Calculated properties

| Compound | Functional | Remark | Segregation energy, E_seg, with respect to the most stable bulk site in Ir (negative for attraction) [eV] |
|---|---|---|---|
| W diffusion along the Σ3 (111)[1-10] symmetric tilt grain boundary in fcc Ir | RPBE | the same calculation in r2SCAN missed its lab check | -0.07 |